Simulation summary

r2SCAN+rVV10 predicts that TiO₂-WO₃-SiO₂ glass (24 mol% WO₃ and 9 mol% SiO₂, balance TiO₂) (remark: a learned potential made the glass) has an ε∞ of 4.47 and an ε(0) of 19.3.